r2SCAN with spin–orbit coupling gives CuPSiZr (P4/nmm) (relaxed using the r2SCAN functional) a (ρ₀λ)_a, constant mean free path of 26.3 ×10⁻¹⁶ Ω m², a ρ₀λ product along c (constant mean free path approximation) of 56.9 ×10⁻¹⁶ Ω m² and a resistivity-mean free path product ρλ in the constant-λ approximation (from the orientationally averaged conductivity) of 32.0 ×10⁻¹⁶ Ω m².
GGA-PBEsol gives strontium tin phosphide (SrSnP) (P4/nmm) (relaxed using the r2SCAN functional) (remark: without dispersion, so weakly bound layers or chains may lie too far apart) a (ρ₀λ)_a, constant mean free path of 19.9 ×10⁻¹⁶ Ω m², a ρ₀λ product along c (constant mean free path approximation) of 76.4 ×10⁻¹⁶ Ω m² and a resistivity-mean free path product ρλ in the constant-λ approximation (from the orientationally averaged conductivity) of 26.4 ×10⁻¹⁶ Ω m².